Simulation summary

SiH2(NMe2)2 adsorbed on β-Si3N4(0001) with 6.0 NH2 and 6.0 NH per nm², associative (non-dissociative) adsorption at 0.67 nm⁻² by RPBE-D3//r2SCAN+rVV10 (remark: not checked against measurements) -> E<sub>ads</sub> (negative for stable adsorption) -0.58 eV
Cl<sub>2</sub> on a (2×2)-O overlayer at hcp hollows on Ru(0001), θ_O = 1/4 ML, associative (non-dissociative) adsorption at 0.99 nm⁻² by r2SCAN+rVV10 (remark: not checked against measurements; a lower site may have been missed; at best metastable, as a reacted form is lower in r2SCAN+rVV10) -> E<sub>ads</sub> (negative for stable adsorption) -0.26 eV